First-principles data

According to r²SCAN, Si3Ge5 [No. 160] has a V/N of 21.7 Å^3/atom. At the DD-r²SCANH level, MgIn2Se2Te2 [No. 5] (under biaxial strain of -3.6% in the (001) plane, other dimensions fixed) shows a calculated smallest valence-to-conduction band gap at the same k-point of 2.177 eV. According to r²SCAN, KH2OCl [No. 51] has a Debye temperature (elastic) of 243.1 K. At the rVV10+U level, ZnHgSSe [P3m1] shows a V/N of 25.1 Å^3/atom. At the r²SCAN level, Cd3Sn3Se4Te2 [No. 12] shows an E_f of -0.42 eV per atom. At the PET-OMat-S (machine-learned potential) level, KHg4Bi3 [No. 123] (-1.5% (001) biaxial strain) shows a V/N of 33.8 Å^3/atom. According to GGA-PBEsol, CuGaSi2O6 [No. 146] (remark: without LO-TO splitting) has a highest-frequency Γ mode without LO–TO splitting of 760 cm^-1. According to HSE06, Mo4CrW5Co2 [No. 12] has a calculated band gap of 0.00 eV. At the EAM (force field) level, AuCu2Al [No. 123] (lattice parameters set to PdCu2Al values) (remark: doubtful: it relaxed to a cell whose proportions differ from the given one's by over 8%) shows a bulk modulus B0 of 105 GPa. According to B1WC, Cs5AuO2Te [No. 123] has a calculated band gap of 2.35 eV. At the rVV10 level, Ni7Ge [No. 187] (under biaxial strain of +3.6% in the (0001) plane, other dimensions fixed) shows a calculated band gap of 0.00 eV. According to HSE06, Cr2Cu2SbS6 [No. 12] (120° spiral spin structure) has a calculated band gap of 0.00 eV. At the r²SCAN level, Pt2PdTeSe5 [No. 8] (remark: doubtful: it relaxed to a cell whose proportions differ from the given one's by over 8%) shows a Debye temperature (elastic) of 197.3 K. At the WC level, BaAu2O2 [No. 141] shows a V/N of 18.6 Å^3/atom. According to r²SCAN, MgGeP2 [I-42d] has a calculated smallest valence-to-conduction band gap at the same k-point of 1.736 eV. Experiment gives MgGeP2 (sphalerite, F-43m) a band gap of 2.0 eV. At the LDA level, RbLiZnTe2 [No. 119] shows a softest optical mode frequency at q = 0 (negative if unstable) of 69.28 cm^-1.